DFT results

Hf18Nb8CuC18N9 [R-3m], no spin by r²SCAN => ΔH_f -1.2 eV/atom